{"compound": "bilayer of GaSe-type GaInSe2 (Se-Ga-In-Se from the bottom) on ZrSe2 with its upper layer shifted 5/6 of the cell's long diagonal from AbC CbbC stacking", "system": "sites lettered from the bottom, anions in capitals, strained to a common lattice, AbC AccA is at 1/3", "method": "r2SCAN+rVV10", "remark": "not checked against measurements", "energy relative to AbC AccA stacking [meV per unit cell]": 51.56, "interlayer spacing between the facing atomic planes [Å]": 3.549, "electrostatic potential step (vacuum above minus below) [mV]": -195.5}
{"compound": "bilayer of GaSe-type Ga2SSe (Se-Ga-Ga-S from the bottom) on HfS2 in AbC BaaB stacking", "system": "sites lettered from the bottom, anions in capitals, strained to a common lattice", "method": "rev-vdW-DF2", "remark": "not checked against measurements; sensitive to the choice of valence shells", "energy relative to AbC AccA stacking [meV per unit cell]": 14.96, "interlayer spacing between the facing atomic planes [Å]": 3.178}
{"compound": "antiparallel bilayer of GaSe-type AlSe on SnS2 in AbC CbbC stacking", "system": "sites lettered from the bottom, anions in capitals, strained to a common lattice", "method": "LDA", "remark": "not checked against measurements", "energy relative to AbC AccA stacking [meV per unit cell]": 65.44, "interlayer spacing between the facing atomic planes [Å]": 3.709, "electrostatic potential step (vacuum above minus below) [mV]": 37.7}
{"compound": "a bilayer of GaSe-type GaInS2 (S-Ga-In-S from the bottom) on ZrS2 in AbC CbbC stacking", "system": "sites lettered from the bottom, anions in capitals, strained to a common lattice", "method": "rev-vdW-DF2", "remark": "not checked against measurements", "energy relative to AbC AccA stacking [meV per unit cell]": 69.80, "interlayer spacing between the facing atomic planes [Å]": 3.578, "electrostatic potential step (vacuum above minus below) [mV]": -208.8}